Simulation summary

Calculations on a neutral In interstitial in Sc6In2O (space group Fm-3m) (36-atom cell) with r2SCAN yield a density of states within about 0.4 eV of the Fermi level of 0.987 states/eV per atom. Calculations on a neutral Va(Hf) center (site 4 of 4) in monoclinic CHf4N3 (space group C2/m) (48-atom simulation cell) with r2SCAN+SOC yield a density of states within about 0.4 eV of the Fermi level of 0.225 states/eV per atom. With PBEsol, we obtain for N substituting for O (site 1 of 2) in Nb4O5 (space group P42/nmc) (2.5% N) a density of states within about 0.4 eV of the Fermi level of 0.324 states/eV per atom. With PBEsol, we obtain for a neutral Va(Ir) center in tetragonal CaIrLaSr2 (space group P4/mmm) (30-atom simulation cell) a density of states within about 0.4 eV of the Fermi level of 0.926 states/eV per atom. With PBEsol, we obtain for a neutral Va(Os) center in cubic As12LaOs4 (space group Im-3) (34-atom simulation cell) a density of states within about 0.4 eV of the Fermi level of 0.196 states/eV per atom. With r2SCAN+rVV10, we obtain for ScRh2NiB (space group P4/mmm) a density of states within about 0.4 eV of the Fermi level of 0.153 states/eV per atom. With r2SCAN+D3(BJ), we obtain for a neutral S(i) center in monoclinic Pt3S2Se2Te2 (space group Cm) (36-atom simulation cell) a density of states within about 0.4 eV of the Fermi level of 0.229 states/eV per atom. With HSE06, we obtain for a Sn(In) center (next to 4 Ga and 8 In) in tetragonal BiGaIn6 (space group P4/mmm) (1-in-24 replacement) a density of states within about 0.4 eV of the Fermi level of 0.425 states/eV per atom. Calculations on a neutral Va(Ni) center in cubic CuNi4Sc (space group F-43m) (24-atom simulation cell) with HSE06 (remark: doubtful: the cells may be in different spin or electronic states, so their differences needn't come from the stated change) yield a density of states within about 0.4 eV of the Fermi level of 0.304 states/eV per atom. Calculations on a Mg(Ti) center (site 2 of 2) in rhombohedral C4TaTi4V3 (space group R3m) (1-in-8 replacement) with vdW-DF-C09 yield a density of states within about 0.4 eV of the Fermi level of 0.741 states/eV per atom. Calculations on a neutral O interstitial in Ta4Rh3 (space group P6/mmm) (28-atom cell) with PBEsol (remark: doubtful: the average over energy may be far from the value at the Fermi level itself, and can even change the other way) yield a density of states within about 0.4 eV of the Fermi level of 0.675 states/eV per atom. With rVV10, we obtain for a Ge(Se) center (site 1 of 4) in 4H(a)-Se2Ta (1-in-24 replacement) a density of states within about 0.4 eV of the Fermi level of 0.681 states/eV per atom.